DFT results

Ag$_7$CuGe$_4$Se$_4$S$_8$ in #1 was studied in DD-r²SCANH with spin-orbit coupling, where its theoretical E$_g$ equals 1.53 eV.
Within B3LYP, CaZn$_3$O$_4$ in #8 is found to have a theoretical E$_g$ (direct) of 3.26 eV, a crystal density of 4.61 g/cc and an energy above the lowest-energy combination of other phases of 78 meV atom⁻¹.
Within r2SCAN, Lu$_2$PtN$_2$ in #139 is found to have a crystal density of 13.52 g/cc, an energy above the lowest-energy combination of other phases of 24 meV atom⁻¹, an atomization energy per atom of 6.40 eV per atom and an electronic DOS g(E$_F$) of 0.10 per eV per atom.
Within r2SCAN, Co2MnSb in P4/mmm is found to have a highest magnetic moment on any atom of 3.62 μ_B, a μ$_{0M}$ of 1.29 T, an unsigned degree of spin polarisation at E$_F$ of 100 % and an energy change from FM to the most stable non-FM ordering of 92 meV per magnetic atom.
Within r²SCAN+rVV10, HgAu$_2$GeTe$_3$S in #8 is found to have a crystal density of 7.93 g/cc, an energy above the lowest-energy combination of other phases of 112 meV atom⁻¹ and an atomization energy per atom of 2.92 eV per atom.
Within r²SCAN+D4, the (0 1 0) surface of ZrSe$_5$ in #63 is found to have an ionization potential of 5.31 eV.
Within r²SCAN+rVV10, Cu$_2$HgGeTe$_3$S in #8 is found to have a crystal density of 6.54 g/cc, an energy above the lowest-energy combination of other phases of 36 meV atom⁻¹, an atomization energy per atom of 3.12 eV per atom and an electronic DOS g(E$_F$) of 0.02 per eV per atom.
The (0001) surface of mu-phase Ta$_7$Fe$_6$ was studied in r2SCAN, where its r2SCAN E$_{ads}$(H$_2$O, molecular) equals -0.93 eV.